Within PBEsol, Cd3SSe2 [Imm2] is found to have an average volume per atom of 27.0 Å^3/atom.
Within MACE-MPA-0 (machine-learned potential), Al2AsP [P3m1] (4 + 4 superlattice) is found to have an average volume per atom of 22.1 Å^3/atom.
Ba2TaSnO6 [P4/mmm] (2 + 2 superlattice) was studied in PBEsol, where its theoretical band gap equals 0.00 eV.
WGeSi [I4mm] was studied in PBEsol, where its density of electronic states g(E) within roughly 0.4 eV on either side of the Fermi level equals 0.186 states/eV per atom.
InAl3P4 [Amm2] was studied in PBEsol, where its reciprocal of the direction-averaged inverse hole effective mass equals 0.297 m0.
PtAu4 [R-3m] was studied in PBEsol, where its density of electronic states g(E) within roughly 0.4 eV on either side of the Fermi level equals 0.368 states/eV per atom.
Within PBEsol, W2VCrN4 [P2/m] (1 + 1 superlattice) is found to have a density of electronic states g(E) within roughly 0.4 eV on either side of the Fermi level of 0.538 states/eV per atom.
CrFeCN [P3m1] (1 + 1 superlattice) was studied in PBE, where its magnetic moment per atom equals 0.57 μB/atom.
defect chalcopyrite CdGa2S4 was studied in PBE+D3(BJ) (remark: doubtful: it includes the strain energy of another functional's geometry), where its formation enthalpy equals -0.78 eV per atom.
A sheet of PtSSe (two layers, turned 180°, Se over S) was studied in HSE06, where its theoretical band gap equals 1.62 eV.
Within MACE-MPA-0 (machine-learned potential), RbNaH2O2 [Pm] is found to have a formation enthalpy of -1.39 eV per atom.
A sheet of MoS2 (two layers, turned 180°, S over Mo) was studied in LDA, where its EA equals 4.45 eV.